DFT results

LiCu4Cd10Ga5S20 [P2] / r2SCAN / atomic volume: 21.9 A^3/atom